Calculated properties

GdPtHgMg in F-43m | DFT (r2SCAN) | net spin moment 1.82 Bohr magnetons per atom
Cs3Mn2CrF12 in Amm2 | PET-OMat-S (machine-learned potential) | G_VRH 13.36 GPa | Hill-averaged Young's modulus 34.46 GPa
TiRuPb in P-62m, at 2 GPa | DFT (PBEsol) | atomic volume 17.9 Å³ per atom
ZrTaWSi6 in P2, +1.5% axial strain in the [010] direction | rSCAN | electronic DOS in a window of about ±0.2 eV centered on the Fermi energy 0.286 states/eV per atom
HfTiSi2 in Pmmm | DFT (PBE) | electronic DOS in a window of about ±0.2 eV centered on the Fermi energy 0.516 states/eV per atom | average Fermi velocity 4.329 10⁵ m/s
Cu3PBi in P-6m2 | PBE+D3 | atomic volume 19.9 Å³ per atom
GeSc2Se4, sheet, biaxially strained in plane by -1.5% | r2SCAN+rVV10 (remark: doubtful) | EA 5.02 eV
BaTi2SnO6 in P4/mmm, on the lattice of PbTi2SnO6 | DFT (PBEsol) | mean nearest-neighbour distance 2.108 Å | Ba-site bond length averaged over the 12 nearest neighbours 2.783 Å
MgCdSSe in P3m1, uniaxial ε_[11-20] = +3.6%, ε⊥ = 0 | PBEsol+D3(BJ) | calculated direct gap Eg,dir 1.448 eV
BAs (boron monoarsenide), sheet | PET-OMAD-S+D3(BJ) (machine-learned potential) (remark: without LO-TO splitting) | highest Γ-point phonon frequency 825 cm^-1
GeSi4C5 in I-4m2 | GFN1-xTB (tight binding) (remark: without LO-TO splitting) | highest Γ-point phonon frequency 754 cm^-1
CdZn2S3 in P3m1, -1.2% equibiaxial strain in (0001) | PBE0 | calculated band gap 3.11 eV
orthorhombic Ca3NAs, +1.5% biaxial (010) strain at constant perpendicular cell length | DFT (PBEsol) | E_strained − E_unstrained 4.360 meV atom⁻¹ | average of the two in-plane principal stresses (tension taken as positive) 2.203 GPa
YScAlN3 in Imm2 | DFT (PBEsol) | atomic volume 11.4 Å³ per atom
GePb4 in R-3m | MACE-MPA-0 (machine-learned potential) | incompressibility 29 GPa
CdHg2Zn5S8 in Pm | PBE0@PBE | calculated direct gap Eg,dir 2.840 eV
InGaAl2P4 in R3m, +1.5% equibiaxial strain in (10-10) | DFT (PBEsol) | calculated band gap 0.97 eV
K2TaSbO6 in P4/mmm | PET-MAD-S 1.6 (machine-learned potential) | G_VRH 127.9 GPa | Hill-averaged Young's modulus 309.1 GPa | elastic stiffness c11 400.5 GPa | elastic stiffness c12 64.39 GPa | elastic stiffness c13 64.46 GPa | elastic stiffness c33 403.9 GPa
PtFeNi6 in Fm-3m | DFT (PBEsol) | atomic volume 11.2 Å³ per atom
PbSnO2Se in I4mm | DFT (PBEsol) | atomic volume 17.5 Å³ per atom
W3NbS4Te4 in P3m1, +2.4% equibiaxial strain in (0001) | DFT (LDA) | calculated band gap 0.00 eV
ZrTa2TiSi4 in Pmmm | DFT (PBEsol) | cell parameter a 3.623 Å | lattice parameter b 4.573 Å | lattice constant c 7.532 Å | ρ 8.161 g cm⁻³ | mean nearest-neighbour distance 2.591 Å | shortest center-to-vertex distance in the Ta coordination polyhedron 2.593 Å
TiSiO4 (titanium orthosilicate) in Cmmm | DFT (PBEsol) | cell parameter a 6.239 Å | lattice parameter b 6.294 Å | lattice constant c 2.786 Å | ρ 4.249 g cm⁻³ | mean nearest-neighbour distance 1.826 Å | shortest center-to-vertex distance in the O coordination polyhedron 1.808 Å
Cs2SnBrI5 in I4mm | DFT (PBEsol) | formation energy -1.19 eV atom⁻¹
Zr4CN3 in Pm-3m | DFT (PBEsol) | atomic volume 12.0 Å³ per atom
AgCu4As3S4 in Pm, at 4 GPa | PBE+D3(BJ) | electronic DOS in a window of about ±0.4 eV centered on the Fermi energy 0.280 states/eV per atom
Mg6AuAg in I4/mmm | EAM (force field) (remark: doubtful) | configurational energy relative to the ordered P4/mmm structure containing 33% unlike pairs 0.346 meV atom⁻¹
BaCaTi2O6 in P4/mmm, -2% axial strain in the [001] direction | DFT (PBEsol) | E_strained − E_unstrained 4.573 meV atom⁻¹ | uniaxial tensile stress (negative in compression) -6.186 GPa
Sr3HfTi2O9 in P4/mmm | DFT (PBEsol) | electron band mass 0.61 m0
calcite (calcium carbonate), +0.8% equibiaxial strain in (0001) | DFT (r2SCAN) | hole effective mass (harmonic mean over directions) 2.716 m0 | E_strained − E_unstrained 0.578 meV atom⁻¹ | average of the two in-plane principal stresses (tension taken as positive) 1.130 GPa
Pb2MnHgO4 in P4/mmm | vdW-DF-C09 (remark: doubtful: it includes the strain energy of another functional's geometry) | formation energy -1.23 eV atom⁻¹
TiMo2Ni9 in R3m | EAM (force field) | lowest ω_opt(Γ) (< 0 if imaginary) -35.03 cm^-1